Ca2NdTaO6 (P21) | HSE06 | crystallographic density Dx: 6.20 g/cm3 | decomposition energy (negative if stable): -18 meV atom⁻¹
Ti5Mo3 (C2/m) | r2SCAN | crystallographic density Dx: 6.71 g/cm3 | decomposition energy (negative if stable): 30 meV atom⁻¹ | cohesive energy: 5.10 eV/atom | DOS at EF: 1.12 per eV per atom
SrLa2Se4 (I-42d) | r²SCAN+rVV10 | crystallographic density Dx: 5.96 g/cm3 | decomposition energy (negative if stable): -16 meV atom⁻¹ | cohesive energy: 5.40 eV/atom
GeNb5Se8 (C2/m) | r2SCAN | crystallographic density Dx: 6.71 g/cm3 | decomposition energy (negative if stable): 190 meV atom⁻¹ | cohesive energy: 4.80 eV/atom | DOS at EF: 0.37 per eV per atom
NaMo6Se8 (R-3) | PBEsol | crystallographic density Dx: 6.74 g/cm3 | decomposition energy (negative if stable): 37 meV atom⁻¹ | DOS at EF: 0.62 per eV per atom
GdCu6O8Cl (Fm-3m) | r2SCAN | crystallographic density Dx: 5.96 g/cm3 | decomposition energy (negative if stable): -10 meV atom⁻¹ | cohesive energy: 4.46 eV/atom | DOS at EF: 0.11 per eV per atom
ThMgC (P4/nmm) | vdW-DF3-opt2 | crystallographic density Dx: 7.42 g/cm3 | decomposition energy (negative if stable): -17 meV atom⁻¹ | DOS at EF: 0.27 per eV per atom
Fe2CoAl2B2 (Cmmm) | r2SCAN | crystallographic density Dx: 5.94 g/cm3 | decomposition energy (negative if stable): 6 meV atom⁻¹ | cohesive energy: 5.18 eV/atom | DOS at EF: 0.27 per eV per atom
Nd2Cu2Tl (Cmmm), no spin | r2SCAN | crystallographic density Dx: 8.85 g/cm3 | DOS at EF: 0.835 per eV per atom
Cu2HgSnSe2S2 (C2) | r2SCAN | crystallographic density Dx: 6.05 g/cm3 | decomposition energy (negative if stable): 20 meV atom⁻¹ | cohesive energy: 3.17 eV/atom | DOS at EF: 0.01 per eV per atom
CoHf2N2 (I4/mmm) | r2SCAN | crystallographic density Dx: 12.64 g/cm3 | decomposition energy (negative if stable): -21 meV atom⁻¹ | cohesive energy: 6.96 eV/atom | DOS at EF: 0.18 per eV per atom
MgV2O4 (I4_1/a) | r²SCAN+U | crystallographic density Dx: 4.22 g/cm3 | decomposition energy (negative if stable): -32 meV atom⁻¹; vs observed: MgV2O4 (magnesiocoulsonite, spinel, Fd-3m): density 4.31 g/cm³ (natural mineral)